DFT results

We ran DFT-r2SCAN on La4RuGa3 [Pmm2] and found that its gallium 4s occupation number per atom is 1.1, its gallium 4s band centre (filled states only, Fermi level at zero) is -5.97 eV, its gallium 4p occupation number per atom is 2.1 and its gallium 4p band centre (filled states only, Fermi level at zero) is -1.57 eV. We ran r²SCAN shifted to the HSE06 gap on aluminum oxide (Al<sub>2</sub>O<sub>3</sub>) [P2<sub>1</sub>/m, No. 11] and found that its direct optical absorption onset E<sub>onset</sub> at 1 μm⁻¹ is 6.14 eV, its calculated absorption edge offset above E<sub>g</sub> is 0.48 eV, its direct optical absorption onset E<sub>onset</sub> at 10 μm⁻¹ is 7.59 eV, its α at 589 nm (direct transitions only) is 0.00 per μm and its theoretical maximum power conversion efficiency of a 0.5 μm thick solar cell from direct absorption is 0.0 %. We ran r²SCAN+rVV10 on Al<sub>2</sub>NaCsI<sub>8</sub> [P-3, No. 147] and found that its atomic volume is 41.2 Å³/atom. When ReIr2 [Cmcm] is calculated with DFT-r2SCAN, the 450 nm reflectance is 62 %, the 550 nm reflectance is 60 %, the 633 nm reflectance is 61 % and the 650 nm reflectance is 61 %. When VKBr<sub>3</sub> [P6<sub>3</sub>/mmc, No. 194] is calculated with r²SCAN+U+rVV10, the in-plane electron effective mass m*<sub>ab</sub> is 3.2 m0 and the effective mass of electrons along the crystallographic c axis is 19 m0. We ran DFT-r2SCAN on Ni<sub>2</sub>CoTi [P4/mmm, No. 123] and found that its Im ε<sub>inter</sub> at ħω = 0.5 eV is 22, its Im ε<sub>inter</sub> at ħω = 0.75 eV is 23, its Im ε<sub>inter</sub> at ħω = 1 eV is 25, its Im ε<sub>inter</sub> at ħω = 1.25 eV is 33, its Im ε<sub>inter</sub> at ħω = 1.5 eV is 40 and its Im ε<sub>inter</sub> at ħω = 2 eV is 59. When Al<sub>4</sub>Pt<sub>2</sub>V [R-3m, No. 166] is calculated with DFT-r2SCAN, the vanadium 3d occupation number per atom is 4.0, the vanadium 3d band centre (filled states only, Fermi level at zero) is -1.53 eV, the platinum 5d occupation number per atom is 9.0, the platinum 5d band centre (filled states only, Fermi level at zero) is -4.46 eV, the aluminum 3p occupation number per atom is 2.2 and the aluminum 3p band centre (filled states only, Fermi level at zero) is -3.89 eV. We ran DFT-r2SCAN on Y<sub>8</sub>SiSe<sub>4</sub>S<sub>3</sub> [R-3m, No. 166] and found that its atomic volume is 23.1 Å³/atom. We ran DFT-r2SCAN on PuIn3 [Pm-3m] and found that its 450 nm reflectance is 65 %, its 550 nm reflectance is 68 %, its 633 nm reflectance is 70 % and its 650 nm reflectance is 70 %. We ran DFT-r2SCAN on HfIrCuIn [F-43m] and found that its electronic DOS at the Fermi energy is 0.54 per eV per atom. We ran DFT-r2SCAN on Mg2AgIn8 [P4/mmm] and found that its calculated band-gap energy is 0.00 eV. We ran r²SCAN+rVV10 on PaCuRbSe<sub>3</sub> [Cmcm, No. 63] and found that its first-neighbor distance r(Cu–Se) is 2.44 Å, its first-neighbor distance r(Pa–Se) is 2.84 Å and its first-neighbor distance r(Rb–Se) is 3.41 Å.